| Crystal | Space group | System | Theory | Calculated direct gap Eg,dir [eV] |
|---|---|---|---|---|
| Ba2SrWO6 | R-3 | -0.5% uniaxial strain along [0001] | HSE | 4.468 |